First-principles data

1. GeO2, film with its surfaces parallel to the (001) planes, ca. 9 Å thick: optB88-vdW ionization potential 8.18 eV